A sheet of TlCl2Br [Cm] (1 layer) was studied in r2SCAN+D3(BJ) (remark: doubtful), where its conduction band minimum below the vacuum level equals 5.3 eV. Within DFT-r2SCAN, a Cr atom occupying a Mn lattice site (CrMn) in Mn2LaGeSi [I4mm] (sublattice concentration 1/10) is found to have an electronic density of states near the Fermi level (within about 0.4 eV) of 0.527 states/eV per atom, a spin polarization near EF of -37.61 %, a total magnetization of the cell of 38.99 μ_B and a maximum site-projected spin moment of 3.937 μ_B. Within rVV10, a 2D sheet of PtHf2S3Se3 [Cm] (1L) is found to have a formation energy of -1.0 eV per atom. MgPb3S4 [R-3m] was studied in DFT-PBEsol, where its calculated largest Eg near the Fermi energy equals 0.203 eV and its calculated E_gap (HOMO-LUMO) equals 0.203 eV. In8AlGaAs10 [Cm] was studied in MACE-MPA-0+D3(BJ) (machine-learned potential), where its polycrystalline longitudinal sound velocity equals 4.109 km/s, its vt (polycrystal) equals 2.046 km/s and its ΘD (elastic) equals 226.6 K. Hf4RhAu [P4/mmm] was studied in DFT-PBEsol, where its electronic density of states near the Fermi level (within about 0.4 eV) equals 0.599 states/eV per atom. Within r2SCAN+SOC, Li substituting for Cu in MgCu2SbS4 [I-42m] (1 in 8) is found to have an electronic density of states near the Fermi level (within about 0.4 eV) of 0.308 states/eV per atom. Within DFT-r2SCAN, a neutral Ir interstitial in Fr3IrF6 [Fm-3m] (30-atom cell) is found to have a total magnetization of the cell of 1 μ_B. Within DFT-r2SCAN, a Co atom occupying a Ni lattice site (CoNi) (6-fold site) in InNiLa [P31m] (sublattice concentration 1/9) is found to have an a-axis lattice constant of 7.593 Å, a unit-cell parameter c of 4.022 Å, a doped-site bond distance d_avg, averaged over the 6 nearest neighbours of 2.712 Å and a lattice volume change on a per-atom basis of -0.153 %. ScAuCuGa [F-43m] was studied in PET-OMAD-S (machine-learned potential), where its formation energy equals -0.5 eV per atom. A 2D sheet of AlCl3 [R-3] (2 monolayers) was studied in r2SCAN+D3(BJ), where its cleavage energy equals 0.2 J m⁻². The (010) surface of La2FeGe4 [Amm2] (8.7 Å film) was studied in DFT-HSE06 (remark: doubtful: it includes the strain energy of another functional's geometry), where its specific surface energy equals 1.5 J m⁻². A neutral Rh-on-Y antisite in Y2Rh3Si [P63/mmc] (36-atom cell, from the pure elements) was studied in SOGGA (remark: doubtful: it includes the strain energy of another functional's geometry), where its ΔEf equals 2.1 eV. A neutral Ga monovacancy (VGa) in GaRuY [P-6m2] (36 atoms per supercell) was studied in DFT-HSE06, where its electronic density of states near the Fermi level (within about 0.4 eV) equals 0.471 states/eV per atom. Within SevenNet-l3i5 (machine-learned potential), IrRuO4 [Cmmm] is found to have a lowest q = 0 optical phonon frequency ν_opt (minus sign if imaginary) of 122.7 cm⁻¹. NiBaGe2 (11-20) [R-3m] (film thickness 14.2 Å) was studied in DFT-r2SCAN, where its calculated band gap equals 0.0 eV.